Simulation summary

Formula, Symmetry, Case, Method, Electron affinity [eV], experiment
SnO2, #164, "two-dimensional structure, 2L", PBE+rVV10L, 6.1, SnO2 (P42/mnm): electron affinity = 4.8 eV
CdCl2, -, "In_Cd defect in a sheet, x_In = 8.33%", DFT (PBEsol), 5.0, -
GaAlO3, #161, "(11-20) face, 9.8 Å thick film", DFT (PBEsol), 4.8, -
Ga2AlPAs2, Imm2, "(010) surface, 5.9 Å film", DFT (PBEsol), 5.1, -